First-principles data

At the rVV10 level, OsOCl₂ in #71 shows a volume of 18.7 Å³ per atom. At the DFT (r2SCAN) level, Zn₂PBr in #122 shows a volume of 23.4 Å³ per atom. According to DFT-LDA, GaGeTe₃ in #162 has a volume of 27.9 Å³ per atom. According to DFT (PBEsol), NiPt2Ag5 in Cmmm has a volume of 15.4 Å³ per atom.